Computed values

Compound	Functional	Result
YCuS₂ (100) on a SrTa₂O₆ (101) substrate	r²SCAN+rVV10	ideal work of separation (W_sep) 0.80 J/m^2; shortest interatomic distance across the interface 2.29 angstrom; interfacial dipole 2.48 eV
orthorhombic CsPbBr₃ (010) on a Co₃O₄ (100) substrate	r²SCAN+rVV10	ideal work of separation (W_sep) 0.91 J/m^2; shortest interatomic distance across the interface 2.39 angstrom; interfacial dipole 0.85 eV
I-42d ZnSnP2(100) on F-43m GaP(100), fit 2	r²SCAN+rVV10	ideal work of adhesion 2.36 J/m^2; shortest interatomic distance across the interface 2.33 angstrom; interfacial dipole -0.51 eV
Fm-3m Yb(100) on Fm-3m Pd(100)	r²SCAN+rVV10	ideal work of separation (W_sep) 3.72 J/m^2; shortest interatomic distance across the interface 2.75 angstrom; work function difference (Yb minus Pd) -2.48 eV